Computed values

## MoO2Cl2 adsorbed on hydroxylated tetragonal SrTiO3(001), SrO-ended, with 3.3 OH that bridge two Sr and 3.3 lattice OH per nm², coverage 0.83 per nm², intact
r2SCAN+rVV10 results
remark: the real surface's reconstruction is left out; the surface is metastable, as it has a lower form; at best metastable, as a reacted form is lower in r2SCAN+rVV10
shortest bond from adsorbate Cl to surface Sr: 2.92 Å
shortest bond from adsorbate O to surface Sr: 2.61 Å
shortest bond from adsorbate Mo to surface O: 1.89 Å
largest change in Mo-Cl bond length on adsorption: 0.370 Å
largest change in Mo-O bond length on adsorption: 0.067 Å